Within r2SCAN+rVV10, one adsorbed Mo atom on a (111)-oriented Pt substrate compressed by 3% along both in-plane directions (remark: functionals disagree on its spin) is found to have a nearest-neighbor Pt distance at the lowest-energy site of 2.50 Å, an adsorption height at the most stable site, measured from the clean surface's topmost atom of 2.02 Å, a Bader charge in the ground-state adsorption site of 0.92 e, an adatom spin moment magnitude (Hirshfeld) at the preferred adsorption site of 2.74 Bohr magnetons and an E_hcp − E_fcc of 0.033 eV.